Computed values

* PdAl in P213, cell and coordinates from the r²SCAN meta-GGA: r²SCAN with spin–orbit coupling + Boltzmann transport with a constant mean free path (remark: the same calculation in r2SCAN missed its lab check) apparent carrier density from the size of the mean Hall coefficient at 295 K 0.869 ×10²² cm⁻³, Hall mobility at 295 K per nm of mean free path 3.85 cm²/(V s)
* hexagonal hafnium diboride, cell and coordinates from the r²SCAN meta-GGA: HSE06 + Boltzmann transport with a constant mean free path (remark: the same calculation in r2SCAN missed its lab check) apparent carrier density from the size of the mean Hall coefficient at 295 K 0.449 ×10²² cm⁻³, Hall mobility at 295 K per nm of mean free path 6.50 cm²/(V s)
* SrNiIn4 in Cmcm, at the r2SCAN equilibrium geometry, lattice constants ordered a < c < b: r²SCAN + Boltzmann transport with a constant mean free path (remark: this method missed its lab check; the bands' parts of the mean Hall coefficient nearly cancel, so unequal scattering could change even its sign) apparent carrier density from the size of the mean Hall coefficient at 295 K 20.6 ×10²² cm⁻³, Hall mobility at 295 K per nm of mean free path 0.186 cm²/(V s)
* La3Ni4Si4 in Immm, r2SCAN-relaxed structure, a < b < c: r²SCAN + Boltzmann transport with a constant mean free path (remark: this method missed its lab check) apparent carrier density from the size of the mean Hall coefficient at 295 K 4.13 ×10²² cm⁻³, Hall mobility at 295 K per nm of mean free path 0.957 cm²/(V s)
* hafnium silicon selenide in P4/nmm, cell and coordinates from the r²SCAN meta-GGA: PBEsol + Boltzmann transport with a constant mean free path (remark: the same calculation in r2SCAN missed its lab check; so anisotropic that a polycrystal's value can lie far from the mean) apparent carrier density from the size of the mean Hall coefficient at 295 K 0.311 ×10²² cm⁻³, Hall mobility at 295 K per nm of mean free path 6.38 cm²/(V s)
* LaNiSi in I41md, cell and coordinates from the r²SCAN meta-GGA: r²SCAN + Boltzmann transport with a constant mean free path (remark: this method missed its lab check) apparent carrier density from the size of the mean Hall coefficient at 295 K 4.00 ×10²² cm⁻³, Hall mobility at 295 K per nm of mean free path 0.759 cm²/(V s)
* orthorhombic Y3Ge5, at the r2SCAN equilibrium geometry, lattice constants ordered a < c < b: r²SCAN with spin–orbit coupling + Boltzmann transport with a constant mean free path (remark: the same calculation in r2SCAN missed its lab check; so anisotropic that a polycrystal's value can lie far from the mean) apparent carrier density from the size of the mean Hall coefficient at 295 K 1.16 ×10²² cm⁻³, Hall mobility at 295 K per nm of mean free path 1.70 cm²/(V s)
* β-PdBi2, cell and coordinates from the r²SCAN meta-GGA: r²SCAN with spin–orbit coupling + Boltzmann transport with a constant mean free path (remark: the same calculation in r2SCAN missed its lab check; without dispersion, so weakly bound layers or chains may lie too far apart; the lattice has imaginary phonons at 295 K in one or more functionals) apparent carrier density from the size of the mean Hall coefficient at 295 K 1.16 ×10²² cm⁻³, Hall mobility at 295 K per nm of mean free path 3.44 cm²/(V s)
* ZrNbP in Pnma, after r2SCAN structural relaxation, unit cell with b < a < c: HSE06 + Boltzmann transport with a constant mean free path (remark: the same calculation in r2SCAN missed its lab check) apparent carrier density from the size of the mean Hall coefficient at 295 K 1.66 ×10²² cm⁻³, Hall mobility at 295 K per nm of mean free path 1.82 cm²/(V s)
* titanium diarsenide in Pnnm, r²SCAN geometry, c < a < b setting: HSE06 + Boltzmann transport with a constant mean free path (remark: the same calculation in r2SCAN missed its lab check; so anisotropic that a polycrystal's value can lie far from the mean) apparent carrier density from the size of the mean Hall coefficient at 295 K 0.377 ×10²² cm⁻³, Hall mobility at 295 K per nm of mean free path 2.35 cm²/(V s)
* BaCu6As2 in P4/mmm, cell and coordinates from the r²SCAN meta-GGA: LAK + Boltzmann transport with a constant mean free path (remark: the same calculation in r2SCAN missed its lab check) apparent carrier density from the size of the mean Hall coefficient at 295 K 1.84 ×10²² cm⁻³, Hall mobility at 295 K per nm of mean free path 1.87 cm²/(V s)
* rocksalt yttrium(III) phosphide in Fm-3m, cell and coordinates from the r²SCAN meta-GGA: LAK + Boltzmann transport with a constant mean free path (remark: the same calculation in r2SCAN missed its lab check; its Fermi surface is small, so slight doping could change this greatly) apparent carrier density from the size of the mean Hall coefficient at 295 K 0.157 ×10²² cm⁻³, Hall mobility at 295 K per nm of mean free path 2.02 cm²/(V s)
* Mg5In2 in Ibam, r2SCAN structure, axes c < a < b: LAK + Boltzmann transport with a constant mean free path (remark: the same calculation in r2SCAN missed its lab check) apparent carrier density from the size of the mean Hall coefficient at 295 K 37.4 ×10²² cm⁻³, Hall mobility at 295 K per nm of mean free path 0.110 cm²/(V s)
* LaIr3B2 in P6/mmm, cell and coordinates from the r²SCAN meta-GGA: HSE06 + Boltzmann transport with a constant mean free path (remark: the same calculation in r2SCAN missed its lab check; so anisotropic that a polycrystal's value can lie far from the mean) apparent carrier density from the size of the mean Hall coefficient at 295 K 2.80 ×10²² cm⁻³, Hall mobility at 295 K per nm of mean free path 0.998 cm²/(V s)
* PbTaS2 in P63/mmc, cell and coordinates from the r²SCAN meta-GGA: r²SCAN with spin–orbit coupling + Boltzmann transport with a constant mean free path (remark: the same calculation in r2SCAN missed its lab check; may not be converged; so anisotropic that a polycrystal's value can lie far from the mean) apparent carrier density from the size of the mean Hall coefficient at 295 K 1.11 ×10²² cm⁻³, Hall mobility at 295 K per nm of mean free path 2.66 cm²/(V s)
* fluorite-type zirconium(II) hydride, cell and coordinates from the r²SCAN meta-GGA: r²SCAN with spin–orbit coupling + Boltzmann transport with a constant mean free path (remark: the same calculation in r2SCAN missed its lab check; the lattice has imaginary phonons at 295 K in one or more functionals) apparent carrier density from the size of the mean Hall coefficient at 295 K 4.63 ×10²² cm⁻³, Hall mobility at 295 K per nm of mean free path 0.939 cm²/(V s)
* δ-Ni2Al3 in P-3m1, r2SCAN structure: HSE06 + Boltzmann transport with a constant mean free path (remark: the same calculation in r2SCAN missed its lab check) apparent carrier density from the size of the mean Hall coefficient at 295 K 2.76 ×10²² cm⁻³, Hall mobility at 295 K per nm of mean free path 1.67 cm²/(V s)
* B2 AuZn in Pm-3m, r2SCAN structure: HSE06 + Boltzmann transport with a constant mean free path (remark: the same calculation in r2SCAN missed its lab check; the lattice has imaginary phonons at 295 K in one or more functionals) apparent carrier density from the size of the mean Hall coefficient at 295 K 13.5 ×10²² cm⁻³, Hall mobility at 295 K per nm of mean free path 0.556 cm²/(V s)
* TaNiGe in Pnma, after r2SCAN structural relaxation, unit cell with b < a < c: LAK + Boltzmann transport with a constant mean free path (remark: the same calculation in r2SCAN missed its lab check) apparent carrier density from the size of the mean Hall coefficient at 295 K 2.69 ×10²² cm⁻³, Hall mobility at 295 K per nm of mean free path 1.21 cm²/(V s)
* ZrIr3B4 in P63/m, r2SCAN structure: r²SCAN + Boltzmann transport with a constant mean free path (remark: this method missed its lab check; so anisotropic that a polycrystal's value can lie far from the mean) apparent carrier density from the size of the mean Hall coefficient at 295 K 2.50 ×10²² cm⁻³, Hall mobility at 295 K per nm of mean free path 1.31 cm²/(V s)
* Sc3OsC4 in C2/m, relaxed using the r2SCAN functional, b the shortest axis and a the longest: HSE06 + Boltzmann transport with a constant mean free path (remark: the same calculation in r2SCAN missed its lab check; may not be converged; so anisotropic that a polycrystal's value can lie far from the mean) apparent carrier density from the size of the mean Hall coefficient at 295 K 2.11 ×10²² cm⁻³, Hall mobility at 295 K per nm of mean free path 1.07 cm²/(V s)
* delta′-niobium(III) nitride in P63/mmc, cell and coordinates from the r²SCAN meta-GGA: r²SCAN + Boltzmann transport with a constant mean free path (remark: this method missed its lab check) apparent carrier density from the size of the mean Hall coefficient at 295 K 1.29 ×10²² cm⁻³, Hall mobility at 295 K per nm of mean free path 1.94 cm²/(V s)
* La3Pd4Zn4 in Immm, r2SCAN structure, axes a < b < c: PBEsol + Boltzmann transport with a constant mean free path (remark: the same calculation in r2SCAN missed its lab check) apparent carrier density from the size of the mean Hall coefficient at 295 K 6.00 ×10²² cm⁻³, Hall mobility at 295 K per nm of mean free path 0.591 cm²/(V s)
* ZrCuSiAs in P4/nmm, r2SCAN structure: r²SCAN with spin–orbit coupling + Boltzmann transport with a constant mean free path (remark: the same calculation in r2SCAN missed its lab check; so anisotropic that a polycrystal's value can lie far from the mean) apparent carrier density from the size of the mean Hall coefficient at 295 K 0.921 ×10²² cm⁻³, Hall mobility at 295 K per nm of mean free path 2.16 cm²/(V s)
* LaMgGa in P-62m, cell and coordinates from the r²SCAN meta-GGA: r²SCAN + Boltzmann transport with a constant mean free path (remark: this method missed its lab check; the bands' parts of the mean Hall coefficient nearly cancel, so unequal scattering could change even its sign; so anisotropic that a polycrystal's value can lie far from the mean) apparent carrier density from the size of the mean Hall coefficient at 295 K 0.171 ×10²² cm⁻³, Hall mobility at 295 K per nm of mean free path 2.64 cm²/(V s)
* BaHg2Tl2 in P42/mnm, cell and coordinates from the r²SCAN meta-GGA: PBEsol + Boltzmann transport with a constant mean free path (remark: the same calculation in r2SCAN missed its lab check; the mean Hall coefficient's sign depends on the scattering that is assumed) apparent carrier density from the size of the mean Hall coefficient at 295 K 5.86 ×10²² cm⁻³, Hall mobility at 295 K per nm of mean free path 0.346 cm²/(V s)
* Nb2B3 in Cmcm, r²SCAN geometry, c < a < b setting: r²SCAN + Boltzmann transport with a constant mean free path (remark: this method missed its lab check; the bands' parts of the mean Hall coefficient nearly cancel, so unequal scattering could change even its sign) apparent carrier density from the size of the mean Hall coefficient at 295 K 13.7 ×10²² cm⁻³, Hall mobility at 295 K per nm of mean free path 0.421 cm²/(V s)
* scandium monogermanide in Cmcm, r²SCAN geometry, c < a < b setting: r²SCAN with spin–orbit coupling + Boltzmann transport with a constant mean free path (remark: the same calculation in r2SCAN missed its lab check; so anisotropic that a polycrystal's value can lie far from the mean) apparent carrier density from the size of the mean Hall coefficient at 295 K 2.40 ×10²² cm⁻³, Hall mobility at 295 K per nm of mean free path 1.64 cm²/(V s)
* β-zirconium monosilicide in Cmcm, r²SCAN geometry, c < a < b setting: r²SCAN with spin–orbit coupling + Boltzmann transport with a constant mean free path (remark: the same calculation in r2SCAN missed its lab check) apparent carrier density from the size of the mean Hall coefficient at 295 K 0.606 ×10²² cm⁻³, Hall mobility at 295 K per nm of mean free path 4.34 cm²/(V s)
* La3V2N6 in I4/mmm, cell and coordinates from the r²SCAN meta-GGA: r²SCAN with spin–orbit coupling + Boltzmann transport with a constant mean free path (remark: the same calculation in r2SCAN missed its lab check; so anisotropic that a polycrystal's value can lie far from the mean) apparent carrier density from the size of the mean Hall coefficient at 295 K 0.397 ×10²² cm⁻³, Hall mobility at 295 K per nm of mean free path 4.98 cm²/(V s)
* TaNiAs in Pnma, r2SCAN structure, axes b < a < c: PBEsol + Boltzmann transport with a constant mean free path (remark: the same calculation in r2SCAN missed its lab check) apparent carrier density from the size of the mean Hall coefficient at 295 K 0.285 ×10²² cm⁻³, Hall mobility at 295 K per nm of mean free path 4.58 cm²/(V s)
* LuRh in Pm-3m, r2SCAN structure: r²SCAN with spin–orbit coupling + Boltzmann transport with a constant mean free path (remark: the same calculation in r2SCAN missed its lab check; the mean Hall coefficient's sign depends on the scattering that is assumed) apparent carrier density from the size of the mean Hall coefficient at 295 K 18.8 ×10²² cm⁻³, Hall mobility at 295 K per nm of mean free path 0.195 cm²/(V s)